First-principles data

formula & system & theory & remark & result \\
\hline
Bi on Ta's site in amorphous TaB2 & mean over sites & PBEsol on r2SCAN geometries & not checked against measurements; a learned potential made the glass; other atoms move most in some hops; only 2 sites gave a value; sites were chosen for an easy hop of the host's atom & vacancy-mediated migration barrier into an adjacent Ta vacancy 1.00 eV \\
La_Ta substitutional defect in amorphous TaC & averaged over sites & PBEsol on r2SCAN geometries & not checked against measurements; a learned potential made the glass; only 1 site gave a value; sites were chosen for an easy hop of the host's atom & vacancy-mediated migration barrier into an adjacent Ta vacancy 0.62 eV; E$_a$(vacancy hop) − E$_a$(Ta self-hop), from barrier difference minus vacancy binding -2.68 eV \\
La_Ta substitutional defect in amorphous Ta$_{75}$Si$_{25}$ & averaged over sites & RPBE on r2SCAN geometries & not checked against measurements; a learned potential made the glass; only 1 site gave a value; sites were chosen for an easy hop of the host's atom & vacancy-mediated migration barrier into an adjacent Ta vacancy 0.15 eV \\
Zn_Ta substitutional defect in amorphous Ru$_{37}$Ta$_{37}$N$_{26}$ & averaged over sites & PBEsol on r2SCAN geometries & not checked against measurements; a learned potential made the glass; other atoms move most in some hops; only 2 sites gave a value; sites were chosen for an easy hop of the host's atom & vacancy-mediated migration barrier into an adjacent Ta vacancy 0.36 eV; E$_a$(vacancy hop) − E$_a$(Ta self-hop), from barrier difference minus vacancy binding -0.87 eV \\
Ga_Ta substitutional defect in amorphous TaB$_2$ & averaged over sites & RPBE on r2SCAN geometries & not checked against measurements; a learned potential made the glass; sites were chosen for an easy hop of the host's atom & vacancy-mediated migration barrier into an adjacent Ta vacancy 0.26 eV \\